First-principles data

Task: estimate the r2SCAN+rVV10 result for a slab model of the orthorhombic Pca21 ZrO2 (100) surface (free-standing, 6 cation layers) (bulk P along [001], H2O surface density of 2 per 26 Å² on each of the two faces) (remark: not checked against measurements).
Answer: average Bader charge on the cations of cation plane 1, counting inwards from the surface (mean of the two sides) 2.67 e, average Bader charge on the cations of cation plane 2, counting inwards from the surface (mean of the two sides) 2.68 e and average Bader charge on the cations of cation plane 3, counting inwards from the surface (mean of the two sides) 2.68 e

Task: estimate the r2SCAN+rVV10 result for a free-standing (-101) film of 8 cation layers cut from monoclinic (P21/c) HfO2 (with 1 H2O taken up on each face per 35 Å² cell) (remark: not checked against measurements).
Answer: average Bader charge on the cations of cation plane 1, counting inwards from the surface (mean of the two sides) 2.63 e, average Bader charge on the cations of cation plane 2, counting inwards from the surface (mean of the two sides) 2.65 e, average Bader charge on the cations of cation plane 3, counting inwards from the surface (mean of the two sides) 2.65 e and average Bader charge on the cations of cation plane 4, counting inwards from the surface (mean of the two sides) 2.65 e

Q: What does r2SCAN+rVV10 give for a free-standing (011) film of 8 cation layers cut from polar orthorhombic (Pca21) Hf0.5Zr0.5O2 (polar axis c, Hf and Zr in alternate planes, with 1 × (OH⁻ added on the positive face and H⁺ added on the negative face) per 37 Å² cell) (remark: not checked against measurements)?
A: The average Bader charge per cation in cation layer 1 from the P+ surface is 2.62 e, the average Bader charge per cation in cation layer 2 from the P+ surface is 2.65 e, the average Bader charge per cation in cation layer 3 from the P+ surface is 2.66 e, the average Bader charge per cation in cation layer 4 from the P+ surface is 2.67 e, the average Bader charge per cation in cation layer 5 from the P+ surface is 2.67 e and the average Bader charge per cation in cation layer 6 from the P+ surface is 2.67 e.